Simulation summary

1. hexagonal YNi2Ge [P6_3/mmc, #194]: DFT-r2SCAN mean atomic volume 16.2 A^3/atom
2. Cs2PuO2Cl4 [C2/m]: r²SCAN+rVV10 energy above hull (E_hull) 0.0 meV atom⁻¹, energy of cohesion 4.18 eV atom⁻¹, ρ_calc 4.47 g/cm^3, formation energy with SOC -2.415 eV atom⁻¹
3. orthorhombic ScTaO4 [Pnc2, #30]: GW (G0W0@r²SCAN) calculated bandgap 5.71 eV
4. tetragonal NbZnGa2 [I-4m2, #119]: DFT-r2SCAN Nb 4d PDOS at E_F (states/eV/Nb atom) 0.82, Zn 3d PDOS at E_F (states/eV/Zn atom) 0.017, Ga 4s PDOS at E_F (states/eV/Ga atom) 0.012, Ga 4p PDOS at E_F (states/eV/Ga atom) 0.15
5. Mg2Zr2Ag [I4/mmm]: DFT-r2SCAN λ_dip (reflectance) 520 nm, reflectance at the dip minimum 58 %
6. 1:2 ordered perovskite Ba3CaTa2O9: DFT-r2SCAN effective mass of holes in the a–b plane 2.2 m_0, effective hole mass along the crystallographic c axis 2.7 m_0
7. La3RuGa2 [Pnma]: DFT-r2SCAN mean atomic volume 26.9 A^3/atom
8. tetragonal SnGe2Si [I-42d, #122]: DFT-r2SCAN energy separation ΔE to the next valence band 0.00 eV
9. monoclinic C12H6N4 [P2_1/c, #14]: r²SCAN + spin-orbit coupling spin-orbit-induced spin splitting in the valence band 0.00 meV, linear-in-k valence-band spin-splitting parameter 0.00 eV Å, spin splitting Δ_CB 0.00 meV, conduction-band spin-splitting coefficient α 0.00 eV Å
10. monoclinic Sc2ZrAg6 [C2/m, #12]: DFT-r2SCAN Sc 3d PDOS at E_F (states/eV/Sc atom) 0.80, Zr 4d PDOS at E_F (states/eV/Zr atom) 1.07, Ag 4d PDOS at E_F (states/eV/Ag atom) 0.049
11. orthorhombic Ag2SnSe3 [Fdd2, #43]: r²SCAN+rVV10 n-type DOS effective mass 0.14 m_0, effective density of states in the conduction band at 300 K 1.3e+18 cm^-3, CB1–CB2 separation 0.89 eV, m_h* 1.1 m_0, valence-band density-of-states effective mass 1.8 m_0, effective density of states at the valence band edge at 300 K 6e+19 cm^-3
12. monoclinic CoIr2 [Cm, #8]: DFT-r2SCAN maximum ρλ over the transport axes 10.6 ×10⁻¹⁶ Ω m², degree of transport spin polarisation -4 %
13. tetragonal LaY3Ag4 [P4/mmm, #123]: DFT-r2SCAN unscreened free-carrier plasma energy ħω_p 4.64 eV, minimum unscreened plasma energy over polarizations 4.01 eV, lowest plasmon frequency 11.27 eV, localised surface plasmon Q factor (−ε_1/ε_2) for 633 nm light 0.60, total solar absorptance of an opaque surface 39 %, daylight transmittance of a 10 nm film 49 %
14. Cs2GdTmS4 [P-3m1]: r²SCAN+rVV10 net magnetic moment excluding Tm 4f moments 0.00 μB per formula unit
15. tetragonal Pd8Al [I4/mmm, #139]: DFT-r2SCAN mean Bader charge on palladium atoms -0.24 e, mean Bader charge on aluminum atoms 1.88 e
16. monoclinic Ba2Pd6GaGe [C2/m, #12]: DFT-r2SCAN interband contribution to ε_2 at 3 eV 10, interband contribution to ε_2 at 5 eV 4.4
17. orthorhombic Mg8ZnAl2 [Immm, #71]: DFT-r2SCAN G-modulus 21.4 GPa, E 55.8 GPa, Poisson's coefficient ν 0.30, ρ_calc 2.29 g/cm^3, hydrostatic bulk modulus 46.9 GPa, elastic anisotropy index Aᵁ 1.2
18. tetragonal BaSr3In4 [P4/mmm, #123]: DFT-r2SCAN number of electrons in occupied 5p states per Ba atom 5.9, mean energy of the filled barium 5p states measured from the Fermi level -13.92 eV, number of electrons in occupied 5s states per In atom 1.6, mean energy of the filled indium 5s states measured from the Fermi level -5.11 eV, number of electrons in occupied 5p states per In atom 2.6, mean energy of the filled indium 5p states measured from the Fermi level -1.16 eV
19. RbY(TeO3)2 [Pnma]: r²SCAN + spin-orbit coupling spin-orbit-induced spin splitting in the valence band 0.00 meV, linear-in-k valence-band spin-splitting parameter 0.00 eV Å, spin splitting Δ_CB 0.00 meV, conduction-band spin-splitting coefficient α 0.00 eV Å
20. hexagonal LaAl3 [P6_3/mmc, #194]: DFT-r2SCAN mean Bader charge on lanthanum atoms 1.14 e, mean Bader charge on aluminum atoms -0.38 e
21. Sc4SnN2S [P-6m2]: DFT-r2SCAN bulk modulus K 130 GPa
22. Co4AuAl5 [P4/mmm]: DFT-r2SCAN density of states at the Fermi level with spin-orbit coupling 0.24 per eV per atom
23. Cs2AgCrBr6 [Fm-3m]: r²SCAN+U+rVV10 mean atomic volume 30.5 A^3/atom
24. CuMn2S4 [Fd-3m]: DFT-r2SCAN CIE L* 65, CIELAB a* (+ red, − green) 12, yellowness (b*) -6, CIELAB chroma 13